Simulation summary

HSE06 predicts that C on O's site in Sc6WO12 in R-3 (site 18f at 0.02 0.18 0.88) (remark: further charges may be stable) has a transition level above valence band (+4/0) of 2.87 eV, a transition level below conduction band (+4/0) of 1.79 eV, a transition level above valence band (0/-2) of 3.07 eV and a transition level below conduction band (0/-2) of 1.59 eV.

HSE06 gives C on O's site next to C on O's site in monoclinic ZrO2 in P21/c (remark: a level of C_O–C_O may be missing) a transition level above valence band (+4/+2) of 2.38 eV, a transition level below conduction band (+4/+2) of 2.83 eV, a transition level above valence band (+2/+1) of 3.53 eV, a transition level below conduction band (+2/+1) of 1.68 eV, a transition level above valence band (+1/0) of 3.58 eV and a transition level below conduction band (+1/0) of 1.63 eV.

r2SCAN+rVV10 with HSE06 band edges predicts that a Dy dopant on a Ca site in CaCdSn2Se4 in #10 (remark: 4f levels left out) has a transition level above valence band (+1/0) of 0.27 eV and a transition level below conduction band (+1/0) of 0.00 eV.

r2SCAN with HSE06 band edges gives a vanadium dopant on a Zn site in ordered Cd0.5Zn0.5GeP2 in #82 (remark: further charges may be stable) a transition level above valence band (+1/0) of 0.89 eV, a transition level below conduction band (+1/0) of 0.96 eV, a transition level above valence band (0/-1) of 1.74 eV and a transition level below conduction band (0/-1) of 0.11 eV.